DFT results

Task: estimate the r²SCAN result for hexagonal ordered Ta0.4Nb0.6N in P-6m2.
Answer: volume 10.8 Å³/atom

Task: estimate the PET-MAD-S 1.6 (machine-learned potential) result for orthorhombic HfN2W in Ama2.
Answer: formation energy -1.10 eV/atom

Task: estimate the GGA-PBEsol result for InGa2AlO6 in R3.
Answer: bulk modulus 202 GPa

Task: estimate the MACE-MPA-0 (machine-learned potential) result for monoclinic ordered Hf0.5Ti0.5S2 in P21/m.
Answer: volume 19.1 Å³/atom

Task: estimate the WC result for SnSi2O6 in C2 (at 9 GPa) (remark: doubtful: it relaxed to a cell whose proportions differ from the given one's by over 8%).
Answer: hole mass (harmonic mean over directions) 2.086 m_e

Task: estimate the r2SCAN+rVV10 result for monoclinic ordered WSe0.5Te1.5 in Pm.
Answer: computed band gap 0.00 eV

Task: estimate the r²SCAN result for α-Ti.
Answer: density of states within about 0.2 eV of the Fermi level 0.839 states/eV per atom and mean Fermi velocity 3.169 10⁵ m/s

Q: What does DFT-LDA give for monoclinic AlInN4Sc2 in P2/m ((001) biaxial strain, ε = -1.5%) (remark: doubtful)?
A: The static dielectric constant is 42.0.

Q: What does r²SCAN give for cubic BiNa3Se3 in P213 (P = 2 GPa)?
A: The computed smallest direct gap is 2.254 eV.

Q: What does r2SCAN+D3(BJ) give for hexagonal B5InN6 in P-62m (remark: doubtful)?
A: The hole mass (harmonic mean over directions) is 0.747 m_e.

Q: What does AM05 give for monoclinic CoPd3Si4 in Pm?
A: The density of states at the Fermi level is 0.270 states/eV per atom.

Q: What does SevenNet-0 (machine-learned potential) give for tetragonal AlCrN2W2 in P4mm ((001) biaxial strain, ε = -1%) (remark: doubtful: it relaxed to a cell whose proportions differ from the given one's by over 8%)?
A: The volume is 10.6 Å³/atom.

Task: estimate the PBEsol+U result for trigonal CeO3Sr in P3m1 (-3% biaxial strain parallel to (0001), zero out-of-plane strain).
Answer: energy relative to the unstrained cell 30.25 meV/atom and mean in-plane stress, positive in tension -11.53 GPa

Q: What does HSE06@PBE give for Mg3SnSi2N6 in P31m?
A: The computed smallest direct gap is 1.648 eV.

Task: estimate the HSE06@PBE result for rhombohedral KNbO3 in R3m (at 4 GPa).
Answer: computed band gap 3.85 eV

Q: What does GGA-PBEsol give for rhombohedral ordered In0.8Al0.2P in R3m?
A: The lattice constant a is 4.098 Å, the lattice constant c is 50.23 Å, the density is 4.372 g/cm³, the mean distance to the nearest neighbour is 2.486 Å, the shortest distance from P to its first shell of neighbours is 2.359 Å and the longest distance from P to its first shell of neighbours is 2.558 Å.

Q: What does MACE-MPA-0 (machine-learned potential) give for monoclinic Nb5W in P2/m?
A: The volume is 17.8 Å³/atom.

Task: estimate the DFT-LDA result for β-tin Ge.
Answer: density of states within about 0.2 eV of the Fermi level 0.392 states/eV per atom and mean Fermi velocity 13.50 10⁵ m/s

Q: What does GGA-PBE give for Mg6ZnS7 in R-3m (+0.75% uniaxial strain along [0001])?
A: The lattice constant a is 3.677 Å, the lattice constant c is 63.55 Å, the density is 2.916 g/cm³, the mean distance to the nearest neighbour is 2.603 Å, the shortest distance from Mg to its first shell of neighbours is 2.611 Å and the longest distance from Mg to its first shell of neighbours is 2.620 Å.

Q: What does PET-OMat-S (machine-learned potential) give for orthorhombic CMn3 in Pnma?
A: The volume is 9.2 Å³/atom.

Task: estimate the DFT-LDA result for ZrTiSi2 in P-6m2.
Answer: computed band gap 0.00 eV

Task: estimate the r²SCAN result for Si8CGe7 in C2 (+1.5% biaxial strain in the (001) plane).
Answer: hole mass (harmonic mean over directions) 0.191 m_e

Task: estimate the GGA-PBE result for tetragonal AsInLa in I41md.
Answer: density of states within about 0.2 eV of the Fermi level 0.405 states/eV per atom

Task: estimate the rev-vdW-DF2 result for Ge2Sc2Te5 in R3m (at 1.5 GPa).
Answer: change in volume -4.212 %

Q: What does PBEsol+D3(BJ) give for a 2D sheet of GaSSeTl?
A: The computed band gap is 0.49 eV.

Task: estimate the GGA-PBE result for tetragonal ordered AlP0.8As0.2 in I-4.
Answer: volume 21.4 Å³/atom

Q: What does GGA-PBEsol give for tetragonal As2Ni4Ti in P42/mnm?
A: The lattice constant a is 6.868 Å, the lattice constant c is 3.713 Å, the density is 8.202 g/cm³, the mean distance to the nearest neighbour is 2.364 Å, the shortest distance from Ni to its first shell of neighbours is 2.298 Å and the longest distance from Ni to its first shell of neighbours is 2.550 Å.

Q: What does HSE give for trigonal As2Ga3Sb in P3m1?
A: The computed band gap is 0.00 eV.

Task: estimate the GGA-PBEsol result for trigonal AsInO4 in P3121.
Answer: lattice constant a 5.056 Å, lattice constant c 12.15 Å, density 4.699 g/cm³, mean distance to the nearest neighbour 1.774 Å, shortest distance from O to its first shell of neighbours 1.720 Å and longest distance from O to its first shell of neighbours 1.720 Å

Q: What does PBE+U give for trigonal Gd4Mn2P5 in P-3m1?
A: The volume is 20.6 Å³/atom.

Q: What does GGA-PBE give for tetragonal AsMn2PPb2 in P4mm (with the lattice vectors of Na2Mn2PAs)?
A: The computed band gap is 0.00 eV.

Q: What does GGA-PBEsol give for rhombohedral CuIr in R-3m?
A: The lowest optical phonon at the zone centre (negative if imaginary) is 132.0 cm⁻¹.